First-principles data

1. β-Ga2O3 in C2/m, no. 12, S_O-Li_Ga complex, charge +1, spin 1/2, on the Ga site with 4 O at a mean 1.84 Å and the O site with 3 Ga at a mean 1.91 Å, about C1 symmetry, nucleus: Ga with 5 O at 1.93 to 2.07 Å and 1 S at 2.38 Å, 2.38 Å from the atom with the most spin: HSE (remark: this charge is never the stable one; the isotropic part lacks core polarization) ⁶⁹Ga A-tensor eigenvalue of least magnitude -51.1 MHz, ⁶⁹Ga principal hyperfine coupling constant (second largest in magnitude) -52.0 MHz, largest-magnitude principal value of the ⁶⁹Ga hyperfine tensor -55.3 MHz
2. wurtzite GaN in P63mc, Ca on Ga's site next to In on Ga's site, charge 0, spin 1/2, about C1 symmetry, nucleus: Ga with 4 N at 1.92 to 1.95 Å, 1.95 Å from the atom with the most spin: HSE (remark: the isotropic part lacks core polarization) ⁶⁹Ga A-tensor eigenvalue of least magnitude -94.2 MHz, ⁶⁹Ga principal hyperfine coupling constant (second largest in magnitude) -96.9 MHz, largest-magnitude principal value of the ⁶⁹Ga hyperfine tensor -99.0 MHz